{"compound": "LaGaSe2", "space_group": "P21", "method": "r2SCAN+D3(BJ)", "remark": "doubtful: it includes the strain energy of another functional's geometry", "formation enthalpy [eV atom⁻¹]": -1.57}
{"compound": "2H-InCuO2", "space_group": "P63/mmc", "method": "HSE06", "calculated band gap [eV]": 1.69}
{"compound": "Ca2CoNi2", "space_group": "C2/m", "method": "LDA", "remark": "not the ground state; doubtful: it includes the strain energy of another functional's geometry", "formation enthalpy [eV atom⁻¹]": -0.07}
{"compound": "Sc4PdNi2Cu", "space_group": "R-3m", "system": "+4.5% shear strain between [0001] and [1-100]", "method": "PBEsol+DMFT", "largest lasting magnetic moment of any d shell in the paramagnetic regime [μ_B]": 0.062, "max. d-shell μ_inst [μ_B]": 1.012, "quasiparticle mass enhancement": 1.091}
{"compound": "In5P4As", "space_group": "R3m", "method": "PET-OMat-S (machine-learned potential)", "formation enthalpy [eV atom⁻¹]": -0.23}
{"compound": "FeIr2Mg3", "space_group": "P4/mmm", "method": "r2SCAN", "remark": "not the ground state; without LO-TO splitting", "highest phonon wavenumber at q = 0 (without LO–TO splitting) [cm⁻¹]": 374}
{"compound": "CsAcF4", "space_group": "P4/mmm", "system": "+1% [001] uniaxial strain", "method": "rSCAN", "mean atomic volume [A^3/atom]": 21.1}
{"compound": "CuGaSn", "space_group": "P4/nmm", "method": "PBEsol", "bulk modulus K [GPa]": 79}